Computed values

r2SCAN meta-GGA gives Fe5Si [P-62m, #189] (-0.5% equibiaxial strain in (0001)) a density of electronic states g(E) within roughly 0.2 eV on either side of the Fermi level of 0.731 states/eV per atom, a spin polarization near E_F of -57.03 % and a maximum local spin moment of 2.647 μ_B.

DFT (PBEsol) predicts that NiCo5Ir [Cmmm, #65] (+1% equibiaxial strain in (100)) has a lattice parameter a of 3.510 Å, a unit-cell edge length b of 24.74 Å, a lattice parameter c of 3.564 Å, a calculated density of 11.71 g/cc, an average nearest-neighbor distance ⟨d_NN⟩ of 2.460 Å and a shortest Co nearest-neighbour distance of 2.433 Å.

r2SCAN0 predicts that Be5Cd3S4Se4 [P3m1, #156] has a calculated direct band gap of 2.627 eV.

r2SCAN meta-GGA gives RuNaO3 [R-3c, #167] (remark: not the ground state) a formation energy per atom of -1.4 eV/atom.